Calculated properties

Task: estimate the r2SCAN+rVV10 result for Y6Bi3SbSe2 (space group C2/m).
Answer: nearest neighbours (Y–Se) 2.98 Å, nearest neighbours (Y–Sb) 3.03 Å and nearest neighbours (Y–Bi) 3.07 Å

Q: What does r2SCAN+U give for Ni2PdF8 (space group C2/m)?
A: The nearest neighbours (Pd–F) is 1.92 Å and the nearest neighbours (Ni–F) is 1.95 Å.

Task: estimate the r²SCAN result for Y2PdZn (space group P4/mmm).
Answer: nearest neighbours (Y–Pd) 3.05 Å and nearest neighbours (Y–Zn) 3.05 Å

Q: What does r²SCAN give for Ca4PdSn (space group C2/c)?
A: The nearest neighbours (Ca–Pd) is 2.99 Å and the nearest neighbours (Ca–Sn) is 3.28 Å.

Task: estimate the r²SCAN result for SmNiGa2 (space group Cmmm).
Answer: nearest neighbours (Ni–Ga) 2.36 Å and nearest neighbours (Sm–Ga) 3.14 Å

Q: What does r²SCAN give for TaN (space group P-62m)?
A: The nearest neighbours (Ta–N) is 2.04 Å.

Q: What does r2SCAN+rVV10 give for Ba2AgBi3 (space group Pmm2)?
A: The nearest neighbours (Ag–Bi) is 2.78 Å, the nearest neighbours (Bi–Bi) is 3.12 Å and the nearest neighbours (Ba–Bi) is 3.68 Å.

Q: What does r²SCAN give for Zr6MnFe (space group Amm2)?
A: The nearest neighbours (Zr–Fe) is 2.62 Å and the nearest neighbours (Zr–Mn) is 2.77 Å.

Q: What does r²SCAN give for KCuFeS2 (space group I-4m2)?
A: The nearest neighbours (Cu–S) is 2.36 Å, the nearest neighbours (Fe–S) is 2.36 Å and the nearest neighbours (K–S) is 3.37 Å.

Q: What does r²SCAN give for K2LiPu3O12 (space group R-3m)?
A: The nearest neighbours (Pu–O) is 1.79 Å, the nearest neighbours (Li–O) is 2.05 Å and the nearest neighbours (K–O) is 3.21 Å.

Q: What does r2SCAN+rVV10 give for C24H32N6O2S4 (space group P-1)?
A: The nearest neighbours (H–N) is 1.04 Å, the nearest neighbours (C–H) is 1.08 Å, the nearest neighbours (C–O) is 1.24 Å, the nearest neighbours (C–N) is 1.30 Å, the nearest neighbours (C–C) is 1.39 Å and the nearest neighbours (C–S) is 1.66 Å.

Q: What does r²SCAN give for La3Au4Ga7 (space group C2/m)?
A: The nearest neighbours (Au–Ga) is 2.57 Å, the nearest neighbours (La–Ga) is 3.16 Å and the nearest neighbours (La–Au) is 3.19 Å.

Task: estimate the r²SCAN result for Mg2AuZn (space group P4/mmm).
Answer: nearest neighbours (Mg–Au) 2.81 Å and nearest neighbours (Mg–Zn) 2.84 Å

Task: estimate the r²SCAN result for Sr2AuGa3Al4 (space group P-4m2).
Answer: nearest neighbours (Ga–Al) 2.59 Å, nearest neighbours (Au–Al) 2.60 Å and nearest neighbours (Sr–Ga) 3.34 Å

Q: What does r²SCAN give for Ac2HgO4 (space group C2/m)?
A: The nearest neighbours (Hg–O) is 1.98 Å and the nearest neighbours (Ac–O) is 2.47 Å.

Q: What does r²SCAN give for TaRu2Zn (space group P4/mmm)?
A: The nearest neighbours (Ru–Zn) is 2.66 Å and the nearest neighbours (Ta–Ru) is 2.66 Å.

Q: What does r²SCAN give for ScV4Si3 (space group Amm2)?
A: The nearest neighbours (V–V) is 2.45 Å, the nearest neighbours (V–Si) is 2.48 Å and the nearest neighbours (Sc–Si) is 2.58 Å.

Task: estimate the r2SCAN+rVV10 result for La2PI2 (space group P-3m1).
Answer: nearest neighbours (La–P) 2.97 Å and nearest neighbours (La–I) 3.28 Å

Task: estimate the r2SCAN+rVV10 result for Cs6VP4 (space group P63mc).
Answer: nearest neighbours (V–P) 2.26 Å and nearest neighbours (Cs–P) 3.48 Å

Q: What does r²SCAN give for CrCoRh (space group Cmcm)?
A: The nearest neighbours (Co–Rh) is 2.56 Å and the nearest neighbours (Cr–Rh) is 2.60 Å.

Q: What does r2SCAN+U give for AgCu4F8 (space group C2/m)?
A: The nearest neighbours (Cu–F) is 1.96 Å and the nearest neighbours (Ag–F) is 2.48 Å.

Task: estimate the r2SCAN+rVV10 result for C14H13O5P (space group P-1).
Answer: nearest neighbours (H–O) 1.01 Å, nearest neighbours (C–H) 1.08 Å, nearest neighbours (C–O) 1.23 Å, nearest neighbours (C–C) 1.38 Å and nearest neighbours (P–O) 1.51 Å

Task: estimate the r²SCAN result for InSnF7 (space group P21/c).
Answer: nearest neighbours (Sn–F) 1.96 Å and nearest neighbours (In–F) 2.09 Å

Task: estimate the r²SCAN result for Ra2TcF8 (space group C2/m).
Answer: nearest neighbours (Tc–F) 1.92 Å and nearest neighbours (Ra–F) 2.64 Å

Q: What does r2SCAN+U give for BaFeH2P3O11 (space group P1)?
A: The nearest neighbours (H–O) is 0.99 Å, the nearest neighbours (P–O) is 1.50 Å, the nearest neighbours (Fe–O) is 1.94 Å and the nearest neighbours (Ba–O) is 2.73 Å.

Task: estimate the r2SCAN+rVV10 result for CsHgAsCl6 (space group P312).
Answer: nearest neighbours (As–Cl) 2.51 Å, nearest neighbours (Hg–Cl) 2.67 Å and nearest neighbours (Cs–Cl) 3.42 Å

Q: What does r²SCAN give for Sc4AlGeN2 (space group P-6m2)?
A: The nearest neighbours (Sc–N) is 2.22 Å, the nearest neighbours (Sc–Ge) is 2.86 Å and the nearest neighbours (Sc–Al) is 3.02 Å.

Q: What does r²SCAN give for ScRhCuSi2 (space group I-4m2)?
A: The nearest neighbours (Si–Si) is 2.29 Å, the nearest neighbours (Cu–Si) is 2.36 Å, the nearest neighbours (Rh–Si) is 2.36 Å and the nearest neighbours (Sc–Si) is 2.96 Å.

Task: estimate the r2SCAN+rVV10 result for UAt4 (space group C2/m).
Answer: nearest neighbours (U–At) 2.99 Å

Q: What does r²SCAN give for SnGeO3 (space group R-3)?
A: The nearest neighbours (Ge–O) is 1.74 Å and the nearest neighbours (Sn–O) is 2.15 Å.

Task: estimate the r²SCAN result for Y3Pd3Al8 (space group C2/m).
Answer: nearest neighbours (Pd–Al) 2.53 Å and nearest neighbours (Y–Al) 3.00 Å

Q: What does r²SCAN give for Zr8Cu3Zn (space group P4/mmm)?
A: The nearest neighbours (Zr–Cu) is 2.85 Å and the nearest neighbours (Zr–Zn) is 2.91 Å.